With PET-OMat-S (machine-learned potential), we obtain for ordered Cd<sub>0.5</sub>Zn<sub>0.5</sub>S<sub>0.75</sub>Se<sub>0.25</sub> (P3m1) (+3.6% uniaxial strain along [1-100]) an atomic volume of 24.3 Å³ per atom.